formula & space group & functional & reflectivity at 450 nm [%] & reflectivity at 550 nm [%] & reflectivity at 633 nm [%] & reflectivity at 650 nm [%] \\
\hline
Sc$_2$Mg$_2$Hf & I4/mmm & r²SCAN & 49 & 64 & 62 & 62 \\
YScIr2 & P4/mmm & r²SCAN & 33 & 53 & 66 & 66 \\
La$_2$Ir$_5$P$_2$ & P4/mmm & r²SCAN & 51 & 53 & 58 & 59 \\
Mg$_4$Ni$_5$Bi$_4$ & R3m & r²SCAN & 52 & 42 & 36 & 37 \\
Ca$_3$YGa$_4$ & P4/mmm & r²SCAN & 60 & 62 & 57 & 57 \\
Sc2Zr3TaN6 & C2/m & r²SCAN & 66 & 87 & 90 & 91 \\
NiPt$_2$Ge$_3$ & C2/m & r²SCAN & 54 & 57 & 57 & 58 \\
LaPd2 & Cmcm & r²SCAN & 48 & 44 & 45 & 45 \\